{"formula": "amorphous InGaZnO4 with an amorphous Al2O3 overlayer", "case": "W on Ga's site with added H (charge +4; 6.7 Å into the amorphous InGaZnO4 from the interface; nearest its centre are O at 1.0 Å, H at 1.9 Å and W at 1.9 Å) in a stack", "xc": "PBEsol on HSE06 geometries", "remark": "atoms' shifts narrowly missed their lab check; one small model of the interface; includes a wider rearrangement of the stack", "defect-induced initial-state Zn 2p core-level shift for one atom 4.0 Å from the defect center [eV]": 0.53, "defect-induced initial-state O 1s core-level shift for one atom 4.0 Å from the defect center [eV]": 0.59, "defect-induced initial-state Zn 2p core-level shift for one atom 4.2 Å from the defect center [eV]": 0.50, "defect-induced initial-state In 3d core-level shift for one atom 4.4 Å from the defect center [eV]": 0.29, "defect-induced initial-state Zn 2p core-level shift for one atom 4.7 Å from the defect center [eV]": 0.52}
{"formula": "amorphous InGa3Zn2O8 with an amorphous Al2O3 overlayer", "case": "W on Ga's site with added H (charge +4; 2.5 Å into the amorphous InGa3Zn2O8 from the interface; nearest its centre are O at 1.2 Å, H at 1.4 Å and W at 1.4 Å) in a stack", "xc": "PBEsol on HSE06 geometries", "remark": "atoms' shifts narrowly missed their lab check; one small model of the interface; includes a wider rearrangement of the stack; an unsure alignment; a lower structure may be missing", "initial-state contribution to the defect-induced Zn 2p binding-energy shift ΔE_B of an individual atom 3.7 Å from the defect center (algebraically higher of 2 distinct shifts at that distance) [eV]": 0.79, "defect-induced initial-state Ga 2p core-level shift for one atom 4.0 Å from the defect center [eV]": 0.86, "defect-induced initial-state O 1s core-level shift for one atom 4.3 Å from the defect center [eV]": -0.40, "defect-induced initial-state Ga 2p core-level shift for one atom 4.4 Å from the defect center [eV]": 0.48, "defect-induced initial-state O 1s core-level shift for one atom 4.5 Å from the defect center [eV]": 0.64}